melt-quenched amorphous 72.6ZnO·15.9In2O3·11.5Ga2O3; r²SCAN (remark: a learned potential made the glass); εs: 14.3
melt-quenched amorphous 60.4Nb2O5·28.3Ta2O5·11.3WO3; r²SCAN (remark: a learned potential made the glass); εs: 23.3
amorphous Sn56Mg21Ga16Zn7 oxide; r²SCAN (remark: a learned potential made the glass); εs: 13.2
melt-quenched amorphous 50.4Ta2O5·37.6SiO2·12SrO; r²SCAN (remark: a learned potential made the glass); εs: 13.2